Calculated properties

[r2SCAN + SOC] CH3Cl [Cmc21, #36]: valence spin splitting = 11 meV, conduction spin splitting = 5 meV